Task: estimate the DFT (PBEsol) result for HfZr$_2$CN$_2$ (space group #164) (lattice fixed to that of HfNb$_2$CN$_2$).
Answer: mean distance to the nearest neighbour 2.201 Å and mean distance from the Zr site to its 6 nearest neighbours 2.244 Å

Q: What does PBE+D3(BJ) give for BiSb$_3$Te$_6$ (space group #160) (+1% biaxial (0001) strain at constant perpendicular cell length)?
A: The mean distance to the nearest neighbour is 3.062 Å, the shortest distance from Bi to its first shell of neighbours is 3.071 Å and the longest distance from Bi to its first shell of neighbours is 3.246 Å.

Q: What does PBE+D3(BJ) give for CoCuSb6 (space group Pmn21) (+4.5% uniaxial strain along [010], other dimensions held)?
A: The mean distance to the nearest neighbour is 2.655 Å, the shortest distance from Co to its first shell of neighbours is 2.607 Å and the longest distance from Co to its first shell of neighbours is 2.730 Å.

Task: estimate the DFT (PBEsol) result for WC-type NbN (+2% biaxial (0001) strain at constant perpendicular cell length).
Answer: mean distance to the nearest neighbour 2.241 Å, shortest distance from N to its first shell of neighbours 2.241 Å and longest distance from N to its first shell of neighbours 2.241 Å

Q: What does DFT (PBEsol) give for HfWO$_5$ (space group #8) (+1% biaxial (100) strain at constant perpendicular cell length)?
A: The mean distance to the nearest neighbour is 1.896 Å, the shortest distance from W to its first shell of neighbours is 1.777 Å and the longest distance from W to its first shell of neighbours is 2.167 Å.

Task: estimate the rev-vdW-DF2 result for HfZrSnSe$_6$ (space group #156) (lattice fixed to that of HfZrTiSe$_6$).
Answer: mean distance to the nearest neighbour 2.676 Å and mean distance from the Sn site to its 6 nearest neighbours 2.691 Å

Task: estimate the r2SCAN meta-GGA result for HfTi$_6$N$_7$ (space group #139) (+2% biaxial (001) strain at constant perpendicular cell length).
Answer: mean distance to the nearest neighbour 2.109 Å, shortest distance from Hf to its first shell of neighbours 2.189 Å and longest distance from Hf to its first shell of neighbours 2.211 Å

Task: estimate the DFT (PBEsol) result for antiperovskite Na$_3$OCl (+2% biaxial (111) strain at constant perpendicular cell length).
Answer: mean distance to the nearest neighbour 2.455 Å, shortest distance from O to its first shell of neighbours 2.271 Å and longest distance from O to its first shell of neighbours 2.271 Å

Task: estimate the DFT (PBEsol) result for CeLaSb2Te2 (space group P4mm) (-1.5% uniaxial strain along [100], other dimensions held).
Answer: mean distance to the nearest neighbour 3.130 Å, shortest distance from Ce to its first shell of neighbours 3.155 Å and longest distance from Ce to its first shell of neighbours 3.296 Å

Q: What does r2SCAN meta-GGA give for a sheet of PbHgSe$_2$ (biaxially strained in plane by -1.5%)?
A: The mean distance to the nearest neighbour is 2.694 Å, the height between the outermost atoms is 5.265 Å, the shortest distance from Hg to its first shell of neighbours is 2.558 Å and the longest distance from Hg to its first shell of neighbours is 2.558 Å.

Task: estimate the PBE+D3(BJ) result for ZrSnS$_3$Se (space group #156) (lattice fixed to that of VSnS$_3$Se).
Answer: mean distance to the nearest neighbour 2.545 Å and mean distance from the Zr site to its 6 nearest neighbours 2.581 Å

Task: estimate the DFT (PBEsol) result for wurtzite CdTe (space group P63mc) (+1% uniaxial strain along [1-100], other dimensions held).
Answer: mean distance to the nearest neighbour 2.810 Å, shortest distance from Cd to its first shell of neighbours 2.809 Å and longest distance from Cd to its first shell of neighbours 2.813 Å